DFT results

## BaAlSn3 (space group Cmcm)
DFT (r2SCAN) results
bulk elastic modulus: 46 GPa

## Y₅Ni₂Bi (space group I4/mcm, No. 140)
DFT (r2SCAN) results
bulk elastic modulus: 63 GPa

## TbNiBC (space group P4/nmm, No. 129)
DFT (r2SCAN) results
bulk elastic modulus: 170 GPa

## CoAuGe2 (space group R-3m)
DFT (r2SCAN) results
bulk elastic modulus: 115 GPa